Simulation summary

SevenNet-0 (machine-learned potential) run on tungsten vanadium chromium nitride (WV2CrN4) (No. 164) finished: lowest optical phonon at the zone centre (negative if imaginary) = -91.85 cm⁻¹
DFT-PBEsol run on strontium gallium selenide (SrGa2Se4) (No. 66), -1.2% equibiaxial strain in (010) finished: energy relative to the unstrained cell = 2.022 meV/atom, mean in-plane stress, positive in tension = -0.967 GPa
PBE+D3(BJ) run on barium germanide (Ba3Ge2) (No. 96) finished: energy of formation = -0.60 eV per atom
DFT-PBEsol run on AlBAs2 (R3m) finished: calculated band gap = 0.44 eV
DFT-r2SCAN run on In6TeSSe4, two-dimensional structure, uniaxially strained in-plane by +1.6%, normal to a shortest lattice vector finished: energy relative to the unstrained cell = 1.409 meV/atom, uniaxial stress, positive in tension = 0.818 N/m
DFT-PBE run on SnGe3O8 (No. 65), uniaxial [001] strain of -4.5%, laterally clamped (remark: without LO-TO splitting) finished: top optical phonon = 821 cm⁻¹
DFT-PBE run on barium aluminum tantalum selenide (Ba2AlTaSe6) (No. 123), at 2 GPa finished: lattice constant a = 5.059 Å, lattice constant c = 10.16 Å, density = 6.110 g/cm³, mean distance to the nearest neighbour = 2.712 Å, shortest distance from Ba to its first shell of neighbours = 3.443 Å, longest distance from Ba to its first shell of neighbours = 3.731 Å
MACE-MPA-0 (machine-learned potential) run on copper indium gallium oxide (Cu2InGaO4) (No. 164), -2.4% equibiaxial strain in (0001) finished: energy relative to the unstrained cell = 10.01 meV/atom, mean in-plane stress, positive in tension = -5.198 GPa
MACE-MPA-0 (machine-learned potential) run on SnSiO4 (No. 12), -1% equibiaxial strain in (100) finished: energy relative to the unstrained cell = 0.752 meV/atom, mean in-plane stress, positive in tension = -0.590 GPa
DFT-r2SCAN run on indium gallium phosphide (In2GaP3) (No. 156) finished: calculated smallest direct gap = 1.032 eV
PET-OMat-S (machine-learned potential) run on Cr2PbGeI2, sheet, +1.5% biaxial strain in its plane finished: energy relative to the unstrained cell = 2.462 meV/atom, mean in-plane stress, positive in tension = 1.001 N/m
DFT-PBEsol run on scandium gallium nitride (Sc3GaN4) (No. 11) finished: hole mass (harmonic mean over directions) = 0.524 m_e